Formula & Space group & System & Functional & Remark & Result \\
\hline
Rb2PtC2 & P-3m1 & (11-20) surface, 5.5 Å thick layer & PBEsol & - & VBM depth below vacuum 1.2 eV \\
Ti2CuAl & Pmmm & (1 1 0) surface, 9.3 Å thick layer & PBE & - & E_surf 1.7 J/m2 \\
TaRe & Cmmm & - & PBE & doubtful: it includes the strain energy of another functional's geometry & formation energy from the elements -0.2 eV/atom \\
YCuAsP & P4/nmm & - & r2SCAN & - & average DOS within approximately ±0.4 eV of the Fermi level 0.210 states/eV per atom \\